r2SCAN run on SrAu4Sn (C2/m) finished: interband ε2 (3 eV) = 7.8, interband ε2 (5 eV) = 4.9